r2SCAN+rVV10//rev-vdW-DF2 run on cleavage of HCOOH* into CHOH* and O* on the (0001) face of ruthenium predosed with 3.1 Me-amd per square nanometre, 1.59 nm² cell, Me-amd: N,N'-dimethylacetamidinate (remark: the same calculation in rev-vdW-DF2 missed its lab check on clean surfaces' barriers; it binds differently on the clean surface; the clean surface's cell may differ in width) finished: transition-state energy relative to that on the clean surface, both referenced to the gas phase = 0.68 eV
hybrid DFT (HSE06) run on 3C-silicon carbide in F-43m, Al_Si-B_C complex, 3C polytype, charge -1, spin 1/2, about C3v symmetry, nucleus: Al with 3 C at 1.96 Å and 1 B at 2.13 Å, part of the defect, 2.13 Å from the atom with the most spin (remark: the isotropic part lacks core polarization) finished: ²⁷Al principal hyperfine constant A_ii (smallest in magnitude) = 47.3 MHz, aluminum-27 A-tensor principal value ranked second by magnitude = 47.3 MHz, largest-magnitude principal value of the ²⁷Al hyperfine tensor = 134 MHz
HSE06-D3(BJ)//r2SCAN+rVV10 with a ωB97M-V cluster correction run on α-quartz SiO2(10-10) with a vicinal silanol density of 7.6 nm⁻², etch step (*O)3SiF + HCl(g) → (*O)2SiClF + *OH (HCl breaking the Si-O back bond), simulation cell of 1.31 nm² (remark: r2SCAN+rVV10 missed its lab check on barriers) finished: E_act (adsorbed reactants → TS) = 2.17 eV, transition-state energy minus the sum of the isolated reactant energies = 1.67 eV, reverse barrier height = 1.42 eV
rev-vdW-DF2 run on Ru_2 supported on CH3-passivated Si(111), every top-layer Si atom capped by a single CH3, unreacted with the surface (remark: the same calculation in r2SCAN+rVV10 missed its lab check; an atom lies within the surface; may include a change of the surface itself; the lowest form lies wholly beneath the top layer; the two forms lie at unlike depths, so it's no preference of shape; the flat form isn't level) finished: E(heaped or upright) − E(flat-lying) = 6.84 eV
DFT-LDA run on polar orthorhombic (Pca21) ZrO2 with Ba on 6.25% of the cation sites and Nb on 12.5% of the cation sites, stress-free, one quasi-random Zr26Nb4Ba2O64 cell (remark: not checked against measurements) finished: Hill-averaged bulk modulus = 195 GPa, arithmetic mean of the Voigt and Reuss shear moduli = 95 GPa
hybrid DFT (HSE06) run on alpha-Al2O3 in R-3c, Cd on Al's site, charge +1, spin 1, about C3 symmetry, nucleus: O with 4 Al at 1.86 to 1.98 Å, 2.6 Å from the atom with the most spin, mean of 3 alike finished: isotropic ¹⁷O hyperfine constant A_iso = -2.41 MHz, ¹⁷O anisotropic hfi parameter (A∥ − a)/2 = -3.12 MHz, oxygen-17 quadrupole coupling constant (QCC) = 1.97 MHz, EFG asymmetry parameter η = 0.62, net unpaired spin inside the atomic Voronoi polyhedron = 0.035 electrons, N_s↑ − N_s↓ in the atom's PAW sphere = 0.001 electrons
r2SCAN+rVV10 run on GaP(110) (clean surface), reaction GeH4(g) → GeH3* + H* (dissociative adsorption; GeH3 goes to the Ga atom and H to the P atom) at two bonded surface atoms (bare Ga and bare P), in-plane supercell area of 1.25 nm² (remark: not checked against measurements) finished: E(pre-reaction complex) − E(surface) − E(gas-phase reactant) = -0.41 eV, energy change on forming the product from the separated reactants = -0.18 eV, ΔE from the isolated reactants to the product at the lowest-energy site found = -0.95 eV
DFT (r2SCAN) run on monoclinic zirconia in P2_1/c, point defect Ag_Zr, N↑ − N↓ equivalent to 0 μB at q = +1 and 1 μB at q = 0 (remark: the same atoms are lower as another defect; the spin is unsure; one charge is never the lowest (negative U); one vibration describes it poorly; from an extrapolated curve; such values missed their lab check) finished: electron–phonon coupling strength (Huang–Rhys factor) in charge state +1, from the geometry of charge state 0 = 37
HSE06 on r2SCAN geometries run on cadmium selenide (CdSe) in P6_3mc, wurtzite-type, stretched along [2-1-10] with transverse and shear stresses relaxed to zero (remark: the same calculation in r2SCAN missed its lab check) finished: ideal tensile strength estimated at the r2SCAN peak strain = 6.46 GPa
r2SCAN+rVV10 run on (Ga, V):HfO2, antipolar orthorhombic Pbca, Ga/(all cations) = 9.38%, V/(all cations) = 9.38%, no applied stress, one SQS realization with cell contents Hf26Ga3V3O64 finished: volume/cation = 32.03 Å^3
rev-vdW-DF2 run on monolayer GaSe-type InS on a polar monolayer of α-In2Se3-type In2S3, 1×1 on 1×1 cells, the polar layer strained to fit, the polar layer's dipole away from GaSe-type InS, which lies on its sixfold side (remark: not checked against measurements; this method probably binds layers somewhat too strongly) finished: interlayer binding energy = 16.62 meV/Å^2
rev-vdW-DF2 run on bilayer of GaSe-type GaInS2 (S-Ga-In-S from the bottom) on HfSe2 midway between AbC AccA and AbC BaaB stacking, stacking listed bottom to top, anions in uppercase, layers strained to a common in-plane lattice constant (remark: not checked against measurements) finished: potential step (top vacuum minus bottom vacuum) = -328.3 mV
DFT (r2SCAN) run on amorphous Ga-Zn-O with Ga:Zn = 1:2, O atom (bonded to 4 Zn at 1.96 to 2.00 Å), quenched, defect-free, sample ID 4 (remark: such values missed their lab check; a learned potential made the glass) finished: ¹⁷O quadrupole coupling C_Q (eQV_zz/h) = 2.20 MHz, EFG asymmetry parameter η = 0.77
r2SCAN + T-matrix and Boltzmann transport run on aluminum nitride (AlN), point defect Au_Al, charge q = 0, 2S = 2, n_def = 1×10²⁰ cm⁻³ (remark: this method missed its lab check; leaves out scattering by the defect's spin or reorientation; rough, as its electronic state depends on the k-points) finished: average inverse relaxation time for phonon-defect scattering at 2 THz = 340 ns⁻¹, average inverse relaxation time for phonon-defect scattering at 3 THz = 150 ns⁻¹, average inverse relaxation time for phonon-defect scattering at 4 THz = 51 ns⁻¹, average inverse relaxation time for phonon-defect scattering at 6 THz = 110 ns⁻¹, average inverse relaxation time for phonon-defect scattering at 8 THz = 110 ns⁻¹, average inverse relaxation time for phonon-defect scattering at 12 THz = 140 ns⁻¹
r2SCAN+rVV10//rev-vdW-DF2 run on the reaction Mo(CO)6(g) + 6 SiH2I2(g) → MoSi2(s) + 4 SiHI3(g) + 6 CO(g) + 4 H2(g) (remark: this method missed its lab check, putting depositions too far uphill) finished: reaction energy from total electronic energies = 3.44 eV, Gibbs free energy of reaction at 200 °C and 1 bar partial pressure of each gas = -1.07 eV, Gibbs free energy of reaction at 300 °C and 1 bar partial pressure of each gas = -1.92 eV, Gibbs free energy of reaction at 400 °C and 1 bar partial pressure of each gas = -2.77 eV
optB88-vdW//rev-vdW-DF2 run on reaction MoCp2Cl2* + B* → MoCp2Cl* + BCl* on Mo(110) precovered with 24.0 B per nm², in-plane cell area 1.75 nm² (remark: the same calculation in rev-vdW-DF2 missed its lab check on clean surfaces' barriers; the search may have missed a lower arrangement of the layer; the path may rise further; only an estimate, as no saddle converged) finished: activation energy relative to the separately adsorbed reactants = 1.12 eV
DFT (r2SCAN) run on a-In–Ga–Zn–O with cation ratio In:Ga:Zn = 5:1:6, O atom (bonded to 2 In and 2 Zn; 3.67 Å from the defect) at interstitial H (charge -1; as H on metal; nearest metals Zn at 1.7 Å, Zn at 1.9 Å, In at 2.3 Å, Zn at 2.5 Å and Zn at 3.1 Å) (remark: not checked against measurements; a learned potential made the glass; usually not the lowest form at this charge; includes a lasting rearrangement of the glass; without the cell's charged background, about 0.2 eV higher per unit of positive charge; with the core hole its sign may differ) finished: O 1s binding energy shift without final-state effects, relative to the O average in the defect-free film = 0.07 eV, O 1s binding energy shift in the initial-state approximation, relative to the same atom without the defect = -0.01 eV
rev-vdW-DF2//r2SCAN+rVV10 run on dimerized Si0.5Ge0.5(100)-(2×1) with all dimer atoms singly capped by hydrogen, etch step (*Ge)(*Si)Si(OH)2 + H2O(g) + H2O(g) → (*Ge)Si(OH)3 + *SiH + H2O(g) (H2O breaking the Si-Si back bond, with a second H2O as the proton's relay; once the site has reacted with 1 H2O), at the Si initially bonded to O at 1.64 and 1.65 Å, Si at 2.36 Å and Ge at 2.41 Å, breaking its 2.36 Å bond, 1.22 nm² cell (remark: r2SCAN+rVV10 missed its lab check on barriers; a lower path may exist; one random arrangement of the alloy; other bonds change too; the relay never takes the proton) finished: E_act (adsorbed reactants → TS) = 1.44 eV, transition-state energy minus the sum of the isolated reactant energies = 0.44 eV, transition-state energy relative to the adsorbed products = 2.39 eV, largest forward energy span between any two states of the reaction profile, including desorption = 1.44 eV
rev-vdW-DF2 run on tetrakis(dimethylamino)tin (TDMASn) adsorbed on the bare Pd(111) surface, not dissociated, surface concentration 0.95E14 cm-2 (remark: partly dissociated, with a bond stretched by over 18%) finished: shortest bond from adsorbate Sn to surface Pd = 2.70 Å
optB88-vdW//rev-vdW-DF2 run on CH3 adsorbed on Ru/Si-terminated CsCl-type RuSi(110) precovered with 3.1 PF3 per nm², in-plane cell area 0.97 nm² (remark: the same calculation in rev-vdW-DF2 missed its lab check on clean surfaces) finished: adsorption energy, with more negative values meaning stronger binding = -1.76 eV, E_ads − E_ads(clean surface), positive if weaker = 0.04 eV
optB88-vdW//rev-vdW-DF2 run on reaction Ir(CH2CHCHCH2)(Cp)* → Ir(Cp)* + CH2CHCHCH2* on Ir(111) precovered with 5.6 NH per nm², in-plane cell area 1.61 nm² (remark: the same calculation in rev-vdW-DF2 missed its lab check on clean surfaces' barriers; the layer has a lower arrangement that the search missed; counts from the reactant's rearranged layer; the top may be too high, as its layer is in a higher form than the reactant's; the search may have missed a lower arrangement of the layer; DFT didn't follow the whole path) finished: transition-state level on the energy profile, with the gas-phase reactant as zero = 1.22 eV
DFT (PBEsol) run on antipolar orthorhombic (Pbca) HfO2 with Al on 9.38% of the cation sites and V on 9.38% of the cation sites, stress-free, one quasi-random Hf26Al3V3O64 cell (remark: not checked against measurements) finished: relative energy with respect to the ferroelectric Pca2_1 phase = 28.5 meV per formula unit
optB88-vdW//rev-vdW-DF2 run on elementary step CH3CH2CH2CH* → CH3CH2CH2C* + H* at the Co/Si-terminated (110) surface of CoSi2 (remark: the same calculation in rev-vdW-DF2 missed its lab check) finished: reaction barrier measured from the adsorbed reactant = 1.43 eV
r2SCAN+rVV10 run on Sc- and Cl-doped o-Hf0.5Zr0.5O2 (Pca2₁), Sc on 6.25% of cation sites and Cl on 3.12% of anion sites, 0 GPa, Hf15Zr15Sc2O62Cl2 quasirandom supercell, single configuration, single domain, 1-axis on the long axis, 3-axis on the polarization vector as defined from cubic fluorite finished: frozen-ion piezoelectric stress coefficient e33 = 0.59 C/m², piezoelectric tensor component e33, internal-displacement contribution = -2.27 C/m², C33 (clamped-ion) = 417 GPa